First-principles data

According to optB88-vdW, Li2PbGeTeS2Se (Cm) has a formation energy per atom of -0.83 eV per atom.
At the MACE-MPA-0 (machine-learned potential) level, InZnTi₄O₂ (P6̄m2) shows a formation energy per atom of -1.36 eV per atom.
According to N12, NiPtSi (P3m1) has a formation energy per atom of -0.66 eV per atom.
According to LAK, CaGeO₂S (P4mm) has a formation energy per atom of -2.07 eV per atom.
According to r2SCAN, La4SnPb3O4 (I4mm) has a formation energy per atom of -2.35 eV per atom.
In the lab, Ta2Al3 (phase not stated) shows a formation enthalpy of -94.6 kJ/mol (298 K, Knudsen effusion mass spectrometry). At the PBEsol level, Ta2Al3 (P4/m) shows a formation energy per atom of -0.24 eV per atom.
At the HSE06 level, SnB₂TiSe₆ (R3̄) shows a formation energy per atom of -0.39 eV per atom.
At the LDA level, YAgTe₂ (R3m) shows a formation energy per atom of -0.62 eV per atom.
At the r2SCAN level, Tl₂LiRbBrCl₃ (Pm) shows a formation energy per atom of -1.57 eV per atom.
At the r2SCAN+D3(BJ) level, SnSrRb₂S₄ (I4̄2m) shows a formation energy per atom of -1.49 eV per atom.
According to r2SCAN+rVV10, Ra2LaRuO6 (Fm-3m) (remark: not the ground state) has a formation energy per atom of -2.68 eV per atom.
According to vdW-DF2, SnLaRbBr₆ (P312) (remark: doubtful: it includes the strain energy of another functional's geometry) has a formation energy per atom of -1.93 eV per atom.